First-principles data

compound & space group & method & result & expt. \\
\hline
Pt3Cr3Te4 & Cmmm & DFT-r2SCAN & theoretical density 8.82 g/cm³; E_compound − E_competing phases 540 meV atom⁻¹; E_coh 3.57 eV atom⁻¹; DOS(E_F) 0.51 per eV per atom & - \\
LiInSe2 & R-3m & r2SCAN+rVV10 & theoretical density 5.44 g/cm³; E_compound − E_competing phases 36 meV atom⁻¹; E_coh 3.41 eV atom⁻¹ & LiInSe2 (orthorhombic, Pna21): density = 4.47 g/cm³ \\